DFT results

β-SiC, Si_i, 3C polytype, charge +2, spin 1, about C3v symmetry, nucleus: C with 4 Si at 1.82 to 1.90 Å, 3.66 Å from the atom with the most spin, mean of 9 alike
functional: DD-PBE0 on HSE06 geometries
remark: the ground state is unsure; the cell is far too small for this state
carbon-13 contact hyperfine coupling: 12.5 MHz
¹³C anisotropic hyperfine parameter b (A∥ = a + 2b): 0.05 MHz
∫(ρ↑ − ρ↓) dV over the atom's Voronoi cell: 0.007 electrons